crystal  symmetry  theory  remark  net moment [μB per atom]
YbCoSi3  I4mm  r²SCAN  -  0.0
cubic Ag$_3$TaTe$_4$  P$\bar{4}$3m, No. 215  r²SCAN  -  0.0
Mg2Pd5Hg2Cd  P4/mmm  r²SCAN  -  0.0
La4H9  P4/mmm  r²SCAN+rVV10  -  0.0
orthorhombic GaSiP  Imm2, No. 44  HSE  -  0.0
tetragonal PbLaTe  P4/nmm, No. 129  GGA-PBE  -  0.0
hexagonal SrGaSi  P6$_3$/mmc, No. 194  r²SCAN  -  0.0
orthorhombic Zn$_4$Ge$_3$Mo$_3$O$_{16}$  Pmc2$_1$, No. 26  r²SCAN  -  0.0
monoclinic CdZnSi$_2$O$_6$  C2/c, No. 15  r²SCAN  -  0.0
YPd  Pm-3m  GGA-PBE  -  0.0
cubic BaRh$_4$Sb$_{12}$  Im$\bar{3}$, No. 204  r²SCAN  -  0.0
tetragonal BaTlInGa$_2$  I$\bar{4}$m2, No. 119  r²SCAN  -  0.0
cubic ZrMo$_3$Tc$_4$  Im$\bar{3}$m, No. 229  GGA-PBEsol  -  0.0
trigonal CuAsCl  P$\bar{3}$m1, No. 164  r²SCAN  -  0.0
hexagonal YbPdPb  P$\bar{6}$2m, No. 189  r²SCAN  -  0.0
hexagonal ordered K$_{0.5}$Na$_{0.5}$H  P6$_3$/mmc, No. 194  r²SCAN+rVV10  -  0.0
LuRu3C  Pm-3m  r²SCAN  -  0.0
orthorhombic Li$_4$BaCd  Cmcm, No. 63  r²SCAN  -  0.0
tetragonal Zr$_3$CN$_2$  I4/mmm, No. 139  r²SCAN  -  0.0
trigonal Li$_4$B$_3$C  P$\bar{3}$m1, No. 164  r²SCAN+rVV10  -  0.0
orthorhombic Ti$_2$RhB$_2$  Pbam, No. 55  r²SCAN  -  0.0
YIr2Al  R-3m  GGA-PBEsol  -  0.0
K4H3(OH)  Cm  vdW-DF-cx  -  0.0
hexagonal Tc$_2$Os$_7$C  P$\bar{6}$m2, No. 187  r²SCAN  -  0.0
NaIrS2  P63/mmc  r²SCAN  -  0.0
monoclinic ordered In$_{0.5}$Ga$_{1.5}$O$_3$  Cm, No. 8  r²SCAN+rVV10  -  0.0
Ca4MgSi2N6  Fddd  r²SCAN  -  0.0
tetragonal Li$_3$Zn  P$\bar{4}$m2, No. 115  r²SCAN  -  0.0
orthorhombic cobalt phosphosulphide  Pca2$_1$, No. 29  r²SCAN  -  0.0
SrHg2  P6/mmm  r²SCAN+rVV10  -  0.0
PrNiO3  R-3c  r²SCAN  4f moments left out  0.2
rhombohedral SrAl$_2$P$_2$  R$\bar{3}$m, No. 166  GGA-PBE  -  0.0